Computed values

- Nb2Ru6B in Fm-3m, (111) surface, 13.6 Å film: HSE12 E_vac − EF 4.64 eV